Calculated properties

PET-OMat-S (machine-learned potential) run on BeHgS3SeZn2 (space group Cm) finished: min. optical phonon freq. at Γ (imag. as negative) = 32.88 cm^-1
PET-OMat-S (machine-learned potential) run on FeCo9Ni2 intermetallic (space group P3m1) finished: min. optical phonon freq. at Γ (imag. as negative) = 35.18 cm^-1